| crystal | space group | case | theory | result |
|---|---|---|---|---|
| CrCo2Ni9 | P4/mmm | - | DFT (PBEsol) | electronic density of states near the Fermi level (within about 0.4 eV) 1.435 states/eV per atom; electron spin polarization in an energy window around E<sub>F</sub> -35.32 %; max. atomic spin moment m<sub>s</sub> 1.745 μ_B; MCA energy (positive for easy-axis anisotropy) -0.002 meV/atom; magnetocrystalline anisotropy energy per unit volume (positive values favor an easy axis) -0.028 MJ/m³; m<sub>L</sub> (most magnetic element) 0.110 μ_B |
| Na2IrF6 | P-31m | +0.5% biaxial strain in the (0001) plane | DFT (PBEsol) | electronic density of states near the Fermi level (within about 0.2 eV) 0.839 states/eV per atom; electron spin polarization in an energy window around E<sub>F</sub> -98.06 %; max. atomic spin moment m<sub>s</sub> 0.553 μ_B; strain energy 0.128 meV/atom; mean in-plane stress σ<sub>∥</sub> (positive = tensile) 0.277 GPa |
| ordered Hf<sub>0.5</sub>Zr<sub>0.5</sub>B<sub>2</sub> | No. 191 | -3% (10-10) biaxial strain, out-of-plane dimension fixed | HSE06 hybrid DFT | computed VBM–CBM gap 0.0 eV |
| Y<sub>3</sub>Pd<sub>2</sub>Mg<sub>7</sub> | No. 166 | - | DFT (PBEsol) | heat of formation -0.3 eV/atom |